Computed values

Q: What does r2SCAN on r2SCAN+rVV10 geometries give for an N atom (in C2H6N; bonded to 2 C, and to P of the surface) of reacted Sn(NMe2)4 (split into C6H18N3Sn (on In) and C2H6N (on P)) on bare InP(110) surface (surface coverage 0.68 nm⁻²) (remark: other products may be lower)?
A: The net Bader charge of the nitrogen atom in the ground state is -1.51 e, the atoms-in-molecules (AIM) charge on N with the core vacancy present and its charge counted is -1.33 e and the adsorbate Bader electron gain in the core-hole state (overstates charge transfer) is 0.26.

Task: estimate the HSE06 on r2SCAN+rVV10 geometries result for Na+Ga co-substituted ZnO in the zinc blende structure (cation site fractions: Na 8.33%, Ga 8.33%) (0 GPa, Zn40Na4Ga4O48 quasirandom supercell, single configuration) (remark: not checked against measurements).
Answer: valence band offset relative to the wurtzite phase (anion-aligned) 0.04 eV and CBM relative to wurtzite CBM (aligned at the anions) -0.07 eV

Q: What does rev-vdW-DF2 give for an ordered monolayer of the phosphonic acid C6H7O3P (R-PO(OH)2 → RPO3H* + ½ H2, R = phenyl) on clean Pt(111) single-crystal surface (3.75 × 10¹⁴ molecules/cm², 1 per cell) (remark: this kind of calculation missed its lab check; such changes were mostly too negative)?
A: The ΔΦ is -1.96 eV.

Q: What does transition-state theory with Eckart tunneling on PBE0-D3(BJ)//ωB97X-D3(BJ) give for the gas-phase reaction SiH2IOCH3 + CH3OH → SiH2(OCH3)2 + HI (remark: the same calculation in ωB97M-V missed its lab check on rates)?
A: The log10 of the high-pressure-limit rate constant (cm³ molecule⁻¹ s⁻¹) at 100 °C is -20.4, the log10 of the high-pressure-limit rate constant (cm³ molecule⁻¹ s⁻¹) at 200 °C is -19.2, the log10 of the high-pressure-limit rate constant (cm³ molecule⁻¹ s⁻¹) at 300 °C is -18.5 and the log10 of the high-pressure-limit rate constant (cm³ molecule⁻¹ s⁻¹) at 400 °C is -17.9.